Q: What does DFT-r2SCAN give for Cs2Hg2Br2I3Cl (space group Pm)?
A: The average electron effective mass is 0.64 m_0.

Q: What does DFT-r2SCAN give for Sr9Te2SeC9 (space group P-62m)?
A: The average electron effective mass is 1.24 m_0.

Q: What does rSCAN give for LuAlO3 (space group R3m) (constrained to the BiAlO3 lattice)?
A: The average electron effective mass is 0.41 m_0.

Task: estimate the HISS result for C10H6Al2F4N4 (space group C2/m).
Answer: average electron effective mass 2.68 m_0